Calculated properties

PBEsol run on Ag2In (No. 8) finished: volume = 18.5 Å³/atom
r²SCAN run on In2CN2O2 (No. 194) finished: volume = 12.5 Å³/atom
r²SCAN run on Ga6PNSb4 (C222) finished: volume = 23.8 Å³/atom
r2SCAN+D3(BJ) run on Mo2SSe2Te (No. 6), +2% biaxial strain in the (001) plane finished: volume = 21.7 Å³/atom
PBEsol run on Sn2GeSi (R3m) finished: volume = 27.8 Å³/atom
SOGGA run on Ru3Al5 (No. 35) finished: volume = 13.8 Å³/atom
AM05 run on B2PAs (No. 115), at 8 GPa finished: volume = 12.0 Å³/atom
PET-OMat-S (machine-learned potential) run on Ta2Fe3Ni (R-3m) finished: volume = 13.0 Å³/atom
PET-OMAD-S+D3(BJ) (machine-learned potential) run on MgCd7SSe7 (P3m1), -0.5% biaxial strain in the (0001) plane finished: volume = 26.5 Å³/atom
r²SCAN run on SrHfO3 (R-3), -1% biaxial strain in the (0001) plane finished: volume = 14.6 Å³/atom
r²SCAN run on La2CoGaSb (No. 123) finished: volume = 25.6 Å³/atom
PET-OMat-S (machine-learned potential) run on MgZnO2 (No. 160), at 6 GPa finished: volume = 11.8 Å³/atom